Q: What does r2SCAN give for CoBa2O4 (Pnma)?
A: The density is 5.62 g/cm³, the energy above competing phases is -11 meV/atom and the cohesive energy is 5.17 eV/atom.

Q: What does r2SCANh give for Ag16Zn8TiSi7Se32 (I-4)?
A: The net magnetic moment is 0.00 μB per atom.

Task: estimate the r2SCANh result for Ti5HfMg4O16 (Cm).
Answer: formation energy -3.27 eV per atom

Task: estimate the HSE06 result for Ag2GeSeS2 (Cmc2_1).
Answer: computed least direct gap 1.48 eV

Q: What does r2SCAN give for ZnNi2O5 (C2/m)?
A: The elongation of the equilibrium shape is 1.06, the flatness of the equilibrium shape is 1.55, the share of the equilibrium shape on its main form of face is 42.5 %, the mean surface energy of the equilibrium shape is 0.66 J/m², the formation energy of a 5 nm particle is -0.917 eV per atom and the sphericity of the equilibrium shape is 0.82.

Q: What does r2SCAN give for LiSi3P3 (Pmc2_1)?
A: The binding energy of a hydrogen-like donor is 52.2 meV, the orbital radius of a hydrogen-like donor is 9.4 Å and the static permittivity that screens a point charge is 13.7.

Q: What does r2SCAN give for a He interstitial (He_i) in AlTa4C3 MAX phase?
A: The binding energy of one added He atom is -3.43 eV, the volume that one added He atom takes up is 5.6 Å³ and the change of the cell's net moment with one He atom added is 0.00 μB.

Q: What does r2SCAN give for yttrium dodecaboride (YB12) (Fm-3m) (remark: with most of the surface rearranged)?
A: The elongation of the equilibrium shape is 1, the flatness of the equilibrium shape is 1, the mean surface energy of the equilibrium shape is 2.72 J/m², the formation energy of a 5 nm particle is -0.094 eV per atom, the sphericity of the equilibrium shape is 0.96 and the share of the equilibrium shape on {100} is 20.5 %.

Q: What does r2SCAN give for Ir2Ca2O7 (Imma) (remark: the magnetic order is undecided)?
A: The net magnetic moment is 0.07 μB per atom.

Q: What does r2SCAN give for cadmium silicon phosphide (CdSiP2) (I-42d)?
A: The volume is 21.2 Å³ per atom.

Q: What does HSE06 give for In6PtGe2O9 (Fm-3m)?
A: The computed band gap is 2.55 eV.

Q: What does r2SCAN give for Al2Co3Fe (P4/mmm)?
A: The mean energy of a set of vacancies is 1.51 eV.

Task: estimate the r2SCAN result for ZnMgCaP2 (P3m1).
Answer: density 3.16 g/cm³, energy above competing phases 0 meV/atom and cohesive energy 3.41 eV/atom

Task: estimate the the study of a defect (r2SCAN, against HSE06's band edges) result for a Ga interstitial (Ga_i) in In4Sc2O9 (P-3c1).
Answer: defect's formation energy in mid-gap, under the growth that favours it -0.49 eV and interstitial's formation energy in mid-gap, from its element -1.12 eV

Q: What does HSE06 give for InLiTeS (I2_12_12_1)?
A: The computed band gap is 2.48 eV.

Task: estimate the r2SCAN+U result for schneiderhöhnite (Fe4As5O13).
Answer: density 4.44 g/cm³ and energy above competing phases -10 meV/atom
Experimentally, it has a density of 4.3 g/cm³ (schneiderhöhnite).